1. Ta3Nb4CN6 [P3m1], arsenic atom occupying a nitrogen lattice site (AsN) (site 1 of 6), 16.7% As-doped: WC DOS within ~0.4 eV of E_F 0.298 states/eV per atom
2. Mg3Cd3Se4Te2 [P3m1], neutral magnesium-on-selenium antisite (MgSe) (site 2 of 4), 48-atom cell, chemical potentials of the pure elements: DFT-LDA (remark: doubtful: it includes the strain energy of another functional's geometry) E_f 4.71 eV
3. In3GaN4 [P3m1], carbon atom occupying a nitrogen lattice site (CN) (site 2 of 4), 1 out of 16: MACE-MPA-0+D3(BJ) (machine-learned potential) ΔE_sub 2.03 eV
4. TiNb [P4/mmm], (110) slab, thickness t = 14.5 Å: r2SCAN meta-GGA E_vac − E_F 4.65 eV
5. PtNi3Al4 [I4/mmm], (100) slab, thickness t = 8.2 Å: HSE06 hybrid DFT E_vac − E_F 4.82 eV
6. BaCu3O4 [Cmmm]: r2SCAN meta-GGA DOS within ~0.4 eV of E_F 0.051 states/eV per atom, DOS spin polarization near E_F 49.01 %, largest local spin magnetic moment μ_spin 0.567 μ_B
7. Sc6PdSi2 [P31m], bismuth atom occupying a silicon lattice site (BiSi), 1 out of 6: vdW-DF3-opt2 (remark: doubtful: it includes the strain energy of another functional's geometry) ΔE_sub 0.05 eV
8. Pd2CuIn [P3m1], (11-20) slab, thickness t = 5.8 Å: HSE06 hybrid DFT (remark: doubtful: it includes the strain energy of another functional's geometry) surface energy 0.87 J/m2
9. Rh2In9 [P21/c], Pt substituting for Rh, 1 in 8: DFT (PBEsol) DOS within ~0.4 eV of E_F 0.349 states/eV per atom
10. TiGe, slab cut parallel to the (001) plane, with a thickness of about 9 Å: optB86b-vdW DOS within ~0.2 eV of E_F 0.508 states/eV per atom
11. CaBiO2I [Cmcm], (110) slab, thickness t = 10.5 Å: HSE06 hybrid DFT ionization potential (IP) 6.01 eV
12. A15 wolfram: LAK DOS within ~0.4 eV of E_F 0.339 states/eV per atom
13. Mg10LaPd2 [P-1], neutral Pd vacancy, 26-atom cell, from the pure elements: r2SCAN meta-GGA E_f 2.50 eV
14. Sc4Rh8Zn2InGe [C2/m]: r2SCAN meta-GGA heat of formation -0.91 eV/atom
15. In5GaAl2As8 [Amm2]: DFT (PBEsol) heat of formation -0.26 eV/atom
16. NiAl2, slab cut parallel to the (100) plane, t_film ≈ 13 Å, surface ∥ parent {111}_cubic, outermost Al → Si: DFT (PBEsol) (remark: doubtful) DOS within ~0.2 eV of E_F 0.427 states/eV per atom
17. Sr2InRh3Sn4 [P-4m2], neutral Sn vacancy (site 2 of 3), 30-atom cell: r2SCAN meta-GGA mean radial displacement of the defect's first coordination shell (positive outward) 0.009 Å, maximum change in position of a host atom 0.165 Å
18. ScPtPd2 [P4/mmm], neutral Sc vacancy, 32-atom cell, from the pure elements: r2SCAN meta-GGA E_f 5.17 eV
19. Mo4S7Te [Cm], neutral sulfur monovacancy (VS) (site 4 of 7), periodic cell with 24 atoms: GFN1-xTB (tight binding) (remark: doubtful: it relaxed to a cell whose proportions differ from the given one's by over 8%) calculated largest energy gap near the Fermi level 0.322 eV, calculated energy gap between occupied and unoccupied states 0.322 eV
20. Fe3Co5 [R-3m], ruthenium atom occupying a cobalt lattice site (RuCo) (next to 8 Co), 1 out of 20: r2SCAN meta-GGA lattice parameter a 4.015 Å, c 19.66 Å, ⟨d⟩ from the doped site to its 8 NNs 2.494 Å, relative change in mean atomic volume 1.319 %
21. MgTaRuIr [F-43m], (110) slab, thickness t = 11.0 Å: r2SCAN meta-GGA surface energy 2.65 J/m2
22. HfTiMoNi [P4mm], neutral Ti vacancy, 32-atom cell, from the pure elements: HSE06 hybrid DFT (remark: doubtful: it includes the strain energy of another functional's geometry) E_f 3.38 eV
23. KZn4P3 [R-3m]: HSE06 hybrid DFT calculated minimum direct band gap 1.353 eV
24. diamond cubic elemental tin, (311) slab, 7.9 Å film with H-terminated surfaces: r2SCAN meta-GGA surface energy referenced to the bulk and molecular H2 0.594 J/m2
25. TiRuRhAl [F-43m], gallium atom occupying an aluminum lattice site (GaAl), 1 out of 8: mBEEF (remark: doubtful: it includes the strain energy of another functional's geometry) ΔE_sub 0.67 eV
26. YSc2In3N6 [Pmm2], zinc atom occupying an indium lattice site (ZnIn) (site 1 of 3), 1 out of 6: MACE-MPA-0 (machine-learned potential) ΔE_sub 0.33 eV
27. Ru2Al3 [I4/mmm], nickel atom occupying an aluminum lattice site (NiAl) (next to 9 Al and 5 Ru), 1 out of 27: HSE06 hybrid DFT DOS within ~0.4 eV of E_F 0.235 states/eV per atom
28. Nb3WVC5 [R3m], neutral carbon monovacancy (v_C) (site 5 of 5), periodic cell with 40 atoms: HSE06 hybrid DFT DOS within ~0.4 eV of E_F 0.347 states/eV per atom
29. TaW3S4Se4 [Pm], niobium atom occupying a tungsten lattice site (NbW) (site 3 of 3), 1 out of 6: HSE06+D3(BJ) DOS within ~0.4 eV of E_F 0.290 states/eV per atom
30. PdZrAs2 [P4/nmm], (101) slab, thickness t = 14.2 Å: PET-OMAD-S (machine-learned potential) surface energy 1.23 J/m2
31. Bi2Ge3O9 [P63/m], iron atom occupying a germanium lattice site (FeGe), 1 out of 6: r2SCAN meta-GGA calculated largest energy gap near the Fermi level 1.194 eV, calculated energy gap between occupied and unoccupied states 0.721 eV
32. CoCu5Sn6 [R-3], (11-20) surface, 3.5 Å film: DFT-LDA E_vac − E_F 4.61 eV